When a substitutional Br impurity at the At site (2-fold site) in a sheet of LaAt₃ (substituted fraction x = 1/24) is calculated with PET-MAD-S 1.6 (machine-learned potential), the energy of substitution is -0.9 eV.
When a neutral N interstitial in monoclinic In₃GaAl₃N₇ (space group Cm) (cell size N_atoms = 42) is calculated with HSE, the max. displacement of host atoms is 0.732 Å.